Simulation summary

[r2SCAN meta-GGA] YPd4Au2 [I4/mmm]: yttrium 4d density of states at the Fermi energy per eV per yttrium atom = 0.31, palladium 4d density of states at the Fermi energy per eV per palladium atom = 0.22, gold 5d density of states at the Fermi energy per eV per gold atom = 0.12
[r2SCAN meta-GGA] orthorhombic Ag₂Nb₃Se₆Te [Amm2]: cell volume per atom = 22.4 Å3/atom